First-principles data

CdTe, +1.6% uniaxial strain along [110] | MS2 | calculated band gap E_g: 0.95 eV; vs experimental value: unstrained CdTe (F-43m): band gap = 1.5 eV (bulk)
Cl₂Cs (I4/mmm, #139), -1.5% uniaxial strain along [100] | HSE06 | calculated band gap E_g: 3.35 eV
Ir₂MgTi (Fm3̄m, #225) | HSE06 | calculated band gap E_g: 0.54 eV
ordered Sc₀.₅In₀.₂₅Al₀.₂₅N (Pm, #6), +1.5% biaxial strain in the (010) plane, other dimensions held | r²SCAN | calculated band gap E_g: 2.17 eV
BeSe₃Te₂Zn₄ (Imm2, #44), -0.5% uniaxial strain along [010] | RS-DDH | calculated band gap E_g: 2.28 eV
Fe4CoNiB4 (C2/m) | HSE03 | calculated band gap E_g: 0.00 eV
CuIn (P6₃/mmc, #194) | HSE03 | calculated band gap E_g: 0.00 eV
GaAl5As6 (C222) | HSE06 | calculated band gap E_g: 2.12 eV
CaSc₂Se₄ (I422, #97) | r²SCAN | calculated band gap E_g: 1.57 eV
Cu2Te2S (C2/m), +3% biaxial strain in the (001) plane | HSE03 | calculated band gap E_g: 0.00 eV
Li2GaRhO4 (P2/m) | HSE06 | calculated band gap E_g: 3.56 eV
IrMoZn (P4mm, #99) | AM05 | calculated band gap E_g: 0.00 eV